{"formula": "gas-phase silylation RhCp(CO)2 + SiH4 → Rh(SiH3)(CO)2 + CpH", "xc": "PBE0-D3(BJ)//ωB97X-D3(BJ)", "remark": "not checked against measurements; a lower saddle may exist", "enthalpy change at 298 K from the separated reactants to the singlet activated complex of step 1 of 2 [kJ mol⁻¹]": 124.1}
{"formula": "addition reaction MoOCl4 + BCl3 → Mo(BCl2O)Cl5 in the gas phase", "xc": "r2SCAN-D4//ωB97X-D3(BJ)", "remark": "not checked against measurements", "enthalpy change at 298 K from the separated reactants to the singlet activated complex of step 1 of 2 [kJ mol⁻¹]": 47.2}
{"formula": "formation of RhH2Cl3 from RhCl3 and H2 by gas-phase oxidative addition", "xc": "r2SCAN-D4//ωB97X-D3(BJ)", "remark": "the same calculation in ωB97M-V missed its lab check on activation energies; a ground state's spin is unsure; one step's saddle wasn't found in DFT; a far lower saddle may exist", "enthalpy change at 298 K from the separated reactants to the singlet activated complex of step 2 of 2 [kJ mol⁻¹]": -5.2}
{"formula": "formation of IrH(SiH3)Cl3 from IrCl3 and SiH4 by gas-phase oxidative addition", "xc": "CCSD(T)//ωB97X-D3(BJ)", "remark": "the same calculation in ωB97M-V missed its lab check on activation energies; spin-contaminated; a lower saddle may exist; strong spin-orbit coupling is left out; its basis overbinds saddles with such heavy atoms, so the barrier is probably too low", "enthalpy change at 298 K from the separated reactants to the singlet activated complex of step 2 of 2 [kJ mol⁻¹]": -98.5}
{"formula": "gas-phase protolysis Ni(acac)2 + N2H4 → Ni(NH2NH)(acac) + Hacac", "case": "Hacac: acetylacetone (enol), acac: acetylacetonate", "xc": "PW6B95-D3(BJ)//ωB97X-D3(BJ)", "remark": "the same calculation in ωB97M-V missed its lab check on activation energies; a ground state's spin is unsure; spin-contaminated", "enthalpy change at 298 K from the separated reactants to the singlet activated complex of step 1 of 2 [kJ mol⁻¹]": 55.0}
{"formula": "gas-phase ligand exchange Cu(iPr-amd) + Al(CH3)2Cl → CuCl + Al(iPr-amd)(CH3)2", "case": "iPr-amd: N,N'-diisopropylacetamidinate", "xc": "r2SCAN-D4//ωB97X-D3(BJ)", "remark": "not checked against measurements", "enthalpy change at 298 K from the separated reactants to the singlet activated complex of step 2 of 2 [kJ mol⁻¹]": -236.0}
{"formula": "the gas-phase ligand exchange RuF5 + AlH3 → RuHF4 + AlH2F", "xc": "PBE0-D3(BJ)//ωB97X-D3(BJ)", "remark": "not checked against measurements; part of the path wasn't followed, so the barrier may be higher", "transition-state enthalpy at 298 K (relative to the separated reactants, quartet path) [kJ/mol]": -38.7}
{"formula": "gas-phase ligand exchange Ru(EtCp)(dmpd) + AlH3 → RuH(dmpd) + AlH2(EtCp)", "case": "dmpd: 2,4-dimethylpentadienyl", "xc": "PW6B95-D3(BJ)//ωB97X-D3(BJ)", "remark": "not checked against measurements; one step's saddle wasn't found in DFT", "enthalpy change at 298 K from the separated reactants to the singlet activated complex of step 1 of 2 [kJ mol⁻¹]": 32.6}
{"formula": "the gas-phase reaction Si(OCH3)3(CH2CH2CH3) + cyclo[OSiH2OSiH2OSiH2] → Si(OCH3)2(CH2CH2CH3)(OSiH2OSiH2OSiH2OCH3)", "case": "second reactant: a molecular model of a siloxane ring of three Si; surface modeled: silica", "xc": "r2SCAN-D4//ωB97X-D3(BJ)", "remark": "not checked against measurements; a lower saddle may exist", "enthalpy change at 298 K from the separated reactants to the singlet activated complex of step 1 of 2 [kJ mol⁻¹]": 38.5}